La2ScMg6 in P6/mmm, no. 191 / DFT (r2SCAN) / ΔHf -0.07 eV atom⁻¹
La3Cu3Al in Cmcm, no. 63 / DFT (r2SCAN) / ΔHf -0.26 eV atom⁻¹